compound	space group	method	remark	energy relative to the I-4 phase [meV/atom]
LiH2N	P4_2/ncm, #138	SCAN	doubtful: it includes the strain energy of another functional's geometry	29.10
defect stannite zinc indium selenide	-	MACE-MPA-0 (machine-learned potential)	-	-0.96